Calculated properties

MgPd5 (Cmmm), at 4.5 GPa / HISS (remark: without LO-TO splitting) / highest zone-center phonon frequency 266 cm-1
B2 CoGa (Pm-3m), +2.25% shear strain between [001] and [110] / GGA-PBEsol (remark: without LO-TO splitting) / highest zone-center phonon frequency 259 cm-1
potassium hydrosulfide (P21/m, no. 11), +2.4% biaxial strain in the (001) plane / r²SCAN (remark: without LO-TO splitting) / highest zone-center phonon frequency 2651 cm-1
V2B3 (Cmcm, no. 63), -1% biaxial strain in the (001) plane / GGA-PBEsol (remark: without LO-TO splitting) / highest zone-center phonon frequency 968 cm-1
TaZnGe2 (P4/nmm, no. 129) / HSE (remark: without LO-TO splitting) / highest zone-center phonon frequency 248 cm-1
As4Se5 (P21/m) / rVV10 (remark: without LO-TO splitting) / highest zone-center phonon frequency 229 cm-1
cobalt phosphosulfide (Pmn21, no. 31), +2% uniaxial strain along [100], other dimensions held / HSE (remark: without LO-TO splitting) / highest zone-center phonon frequency 497 cm-1
Ti4ZnCoN2 (Amm2), +1.2% biaxial strain in the (010) plane / PET-OMat-S (machine-learned potential) (remark: without LO-TO splitting) / highest zone-center phonon frequency 599 cm-1